Calculated properties

* Ag (Fm-3m), freestanding nanowire (growth direction [100], diameter 0.57 nm), temperature 300 K, axial current flow, 6 atoms in the 1D unit cell: PBEsol + non-self-consistent spin-orbit coupling on rescaled r2SCAN geometries (remark: not checked against measurements; very sensitive to the Fermi level) conductance in the ballistic limit 2.27 G₀, area-normalized ballistic conductance 0.713 ×10¹⁵ S/m², area-normalized ballistic conductance relative to bulk 0.820, conductivity ratio σ/σ_bulk assuming equal, constant relaxation times 0.644
* Si2 Ti1 (Fddd), freestanding nanowire (growth direction [100], diameter 1.21 nm), axes chosen so that a < b < c, 39-atom Ti13Si26 repeat unit, axial transport at 300 K: RPBE on rescaled r2SCAN geometries (remark: not checked against measurements; partly reconstructed from the ideal cut) ballistic electrical conductance for a chemical potential shift of -0.2 eV 6.08 G₀, ballistic electrical conductance for a chemical potential shift of -0.1 eV 6.25 G₀, ballistic electrical conductance for a chemical potential shift of +0.1 eV 4.69 G₀, ballistic electrical conductance for a chemical potential shift of +0.2 eV 4.96 G₀
* Al1 Rh1 (Pm-3m), freestanding nanowire (growth direction [100], diameter 1.46 nm), periodic Al19Rh19 cell of 38 atoms, current parallel to the wire, at 300 K: RPBE on rescaled r2SCAN geometries (remark: not checked against measurements) ballistic electrical conductance for a chemical potential shift of -0.2 eV 14.0 G₀, ballistic electrical conductance for a chemical potential shift of -0.1 eV 11.5 G₀, ballistic electrical conductance for a chemical potential shift of +0.1 eV 10.9 G₀, ballistic electrical conductance for a chemical potential shift of +0.2 eV 10.6 G₀
* Cu (Fm-3m), freestanding nanowire (growth direction [100], diameter 0.45 nm), temperature 300 K, axial current flow, 5 atoms in the 1D unit cell: r2SCAN (remark: not checked against measurements; very sensitive to the Fermi level) ballistic electrical conductance for a chemical potential shift of -0.2 eV 1.09 G₀, ballistic electrical conductance for a chemical potential shift of -0.1 eV 1.01 G₀, ballistic electrical conductance for a chemical potential shift of +0.1 eV 2.84 G₀, ballistic electrical conductance for a chemical potential shift of +0.2 eV 3.01 G₀
* Ir (Fm-3m), freestanding nanowire (growth direction [110], diameter 1.24 nm), temperature 300 K, axial current flow, 23 atoms in the 1D unit cell: r2SCAN (remark: not checked against measurements; magnetic here, unlike the bulk, perhaps spuriously; functionals differ widely on its moments; its moments gain little, and may vanish with more k-points; a lower magnetic state may have been missed) conductance in the ballistic limit 25.5 G₀, area-normalized ballistic conductance 1.64 ×10¹⁵ S/m², area-normalized ballistic conductance relative to bulk 0.817, conductivity ratio σ/σ_bulk assuming equal, constant relaxation times 0.548, percentage of ballistic conductance carried by majority-spin electrons 52 %
* Al3 Sc1 (Pm-3m), freestanding nanowire (growth direction [100], diameter 2.16 nm), periodic Al66Sc22 cell of 88 atoms, current parallel to the wire, at 300 K: RPBE on rescaled r2SCAN geometries (remark: not checked against measurements; the k-mesh may miscount a channel) conductance in the ballistic limit 17.5 G₀, area-normalized ballistic conductance 0.360 ×10¹⁵ S/m², area-normalized ballistic conductance relative to bulk 0.628, conductivity ratio σ/σ_bulk assuming equal, constant relaxation times 0.356
* Rh1 Si1 (P213), freestanding nanowire (growth direction [111], diameter 0.75 nm), periodic Rh14Si14 cell of 28 atoms, current parallel to the wire, at 300 K: PBEsol on rescaled r2SCAN geometries (remark: not checked against measurements; partly reconstructed from the ideal cut; gapped, so only thermal carriers conduct and the value is very unsure) conductance in the ballistic limit 0.252 G₀, area-normalized ballistic conductance 0.0443 ×10¹⁵ S/m², area-normalized ballistic conductance relative to bulk 0.432, conductivity ratio σ/σ_bulk assuming equal, constant relaxation times 0.156
* Al3 Ti1 (I4/mmm), freestanding nanowire (growth direction [110], diameter 0.61 nm), D022 structure, 10 atoms per repeat, as Al7Ti3, 300 K, current along the wire: RPBE on rescaled r2SCAN geometries (remark: not checked against measurements) conductance in the ballistic limit 2.80 G₀, area-normalized ballistic conductance 0.731 ×10¹⁵ S/m², area-normalized ballistic conductance relative to bulk 1.53, conductivity ratio σ/σ_bulk assuming equal, constant relaxation times 0.946, percentage of ballistic conductance carried by majority-spin electrons 56 %